HSE06 gives Al1 In1 S2 (C2/m, no. 12) (remark: doubtful: it includes the strain energy of another functional's geometry) a formation energy per atom of -0.90 eV/atom.
PET-MAD-S 1.6 (machine-learned potential) predicts that Cd6 Se5 Te3 Zn2 (P3m1, no. 156) has a formation energy per atom of -0.68 eV/atom.
r²SCAN+D3(BJ) gives In1 Lu1 Te3 (Cmc2_1, no. 36) a formation energy per atom of -0.98 eV/atom.
r²SCAN+rVV10 gives Be2 S3 Te2 Zn3 (R3m, no. 160) a formation energy per atom of -0.71 eV/atom.
r2SCAN gives PtZnPb2O6 (R3) (R3 order with 47% unlike pairs) (remark: doubtful: it includes the strain energy of another functional's geometry) a formation energy per atom of -1.03 eV/atom.
optB88-vdW gives Ba1 Bi2 O7 Sc2 (R32, no. 155) (remark: doubtful: it includes the strain energy of another functional's geometry) a formation energy per atom of -2.52 eV/atom.
MACE-MPA-0 (machine-learned potential) predicts that Fe8 Mn4 Ni1 Pd1 (C2, no. 5) has a formation energy per atom of 0.07 eV/atom.
PBEsol gives Cd4Zn3S2Se5 (R3m) a formation energy per atom of -0.44 eV/atom.
r2SCAN predicts that Ge1 Ni1 (P6_3/mmc, no. 194) has a formation energy per atom of -0.25 eV/atom.
r2SCAN predicts that Ru6 Ta1 Ti5 (Cmmm, no. 65) has a formation energy per atom of -0.78 eV/atom.
rSCAN gives Bi1 Cu6 In2 Sb1 (P-6m2, no. 187) a formation energy per atom of 0.18 eV/atom.
r²SCAN+D3(BJ) gives C3H5NSe2 (P-1, no. 2) a formation energy per atom of -0.02 eV/atom.
PBEsol gives Si1 Sn2 Ti3 Zr3 (P-62m, no. 189) a formation energy per atom of -0.68 eV/atom.
r²SCAN+D3(BJ)-ATM gives Ag2 Ga2 Mg1 Y2 (P-1, no. 2) (ordered variant in P-1) (remark: doubtful: it includes the strain energy of another functional's geometry) a formation energy per atom of -0.40 eV/atom.
r²SCAN+D3(BJ)-ATM predicts that Ti1 Y5 Zn6 (Immm, no. 71) has a formation energy per atom of -0.33 eV/atom.
PET-OMat-S (machine-learned potential) gives Co3 Ge1 Nb3 Si2 (P-6, no. 174) a formation energy per atom of -0.55 eV/atom.
r²SCAN-L gives Mg1 Ni2 Si2 (Cmcm, no. 63) (remark: doubtful: it includes the strain energy of another functional's geometry) a formation energy per atom of -0.35 eV/atom.
MACE-MPA-0+D3(BJ) (machine-learned potential) predicts that Bi1 Cd1 P1 Sr2 (Cmc2_1, no. 36) has a formation energy per atom of -0.80 eV/atom.
RPA@r²SCAN gives Rh3 Si2 Y1 (P6/mmm, no. 191) a formation energy per atom of -1.00 eV/atom.
r2SCAN gives O8 Ti3 V1 (Pm, no. 6) (remark: doubtful: it includes the strain energy of another functional's geometry) a formation energy per atom of -3.11 eV/atom.
PET-OMat-S (machine-learned potential) gives Bi1 Eu2 Sb2 (Immm, no. 71) a formation energy per atom of -0.80 eV/atom.
WC gives Ga4 Ni1 Pt2 Y1 (R-3m, no. 166) (remark: doubtful: it includes the strain energy of another functional's geometry) a formation energy per atom of -0.67 eV/atom.
r2SCAN gives Cu1 Mg1 Rb1 S2 (Cmme, no. 67) a formation energy per atom of -1.20 eV/atom.
SCAN+rVV10 gives Ba2HfZrSb4 (P2/m) (remark: doubtful: it includes the strain energy of another functional's geometry) a formation energy per atom of -0.86 eV/atom.